{"formula": "CsCuThTe3", "sg": "Cmcm", "xc": "r2SCAN meta-GGA", "mass density [g cm⁻³]": 6.03, "cohesive energy of the solid [eV/atom]": 4.10}
{"formula": "PdW2N3", "sg": "P-6m2", "xc": "GGA-PBEsol", "enthalpy of formation [eV/atom]": -0.45}